DFT results

ScMgBi2 (R3m)
functional: r2SCAN+rVV10
main component Vzz of the EFG tensor at Sc: 0.36 ×10²¹ V/m²
electric field gradient asymmetry η at the scandium nucleus: 0.00
magnitude of the Sc quadrupole coupling constant: 1.89 MHz
position of the highest-frequency peak in the scandium NQR spectrum: 0.406 MHz
main component Vzz of the EFG tensor at Mg: -0.60 ×10²¹ V/m²
electric field gradient asymmetry η at the magnesium nucleus: 0.00

Sr2Au4Ge3Bi (P-4m2)
functional: r²SCAN
mean Bader atomic volume of strontium: 19.4 Å3
mean Bader atomic volume of gold: 26.3 Å3
mean Bader atomic volume of germanium: 20.0 Å3
mean Bader atomic volume of bismuth: 27.3 Å3

Mn3ZnGa2 (P4/mmm)
functional: r2SCAN + SOC
magnetic polarization J (spin only): 0.47 T

NiPS (P21/c)
functional: r²SCAN
mean Bader atomic volume of nickel: 10.3 Å3
mean Bader atomic volume of phosphorus: 15.5 Å3
mean Bader atomic volume of sulfur: 18.1 Å3

Tl2VBr4 (Pbam)
functional: r2SCAN+U+rVV10
VBM offset between the two spin channels: 1.20 eV
opposite-spin CBM relative to the overall CBM: 0.08 eV

K5SnAs3 (P21/c)
functional: HSE
calculated band gap: 1.3 eV

HfPd3Zn2 (P-3m1)
functional: r²SCAN
occupation n_5d per Hf atom: 3.0
DOS-weighted average of E − EF over occupied Hf 5d states: -3.20 eV
occupation n_4d per Pd atom: 9.4
DOS-weighted average of E − EF over occupied Pd 4d states: -3.66 eV
occupation n_3d per Zn atom: 10
DOS-weighted average of E − EF over occupied Zn 3d states: -7.43 eV

FeSc2SnO6 (P1)
functional: r2SCAN+U
second-order elastic constant C24: 1.3 GPa
second-order elastic constant C25: 4.0 GPa
second-order elastic constant C26: -3.3 GPa
second-order elastic constant C34: -1.7 GPa
second-order elastic constant C35: 6.6 GPa
second-order elastic constant C36: -1.6 GPa

NaSrFeF6 (P212121)
functional: r2SCAN+U
calculated band gap: 4.0 eV

MoFe4Ir (F-43m)
functional: r²SCAN
imaginary part of the interband dielectric function at 0.5 eV: 106
imaginary part of the interband dielectric function at 0.75 eV: 63
imaginary part of the interband dielectric function at 1 eV: 39
imaginary part of the interband dielectric function at 1.25 eV: 33
imaginary part of the interband dielectric function at 1.5 eV: 38
imaginary part of the interband dielectric function at 2 eV: 40

HfGeS3 (Pnma)
functional: r2SCAN+rVV10
density-of-states mass of conduction electrons: 1.6 m_0
Nc at 300 K: 5.3e+19 cm^-3
energy of the next conduction band above the lowest one: 0.00 eV
effective mass of holes: 1.1 m_0
hole DOS effective mass: 1.8 m_0
valence band effective density of states Nv at 300 K: 6.3e+19 cm^-3

Li2ZnSiO4 (P21/c)
functional: r²SCAN
effective hole mass along the ab-plane normal: 4.1 m_0
hole eff. mass (a direction): 5.6 m_0
hole effective mass along the b axis: 8.4 m_0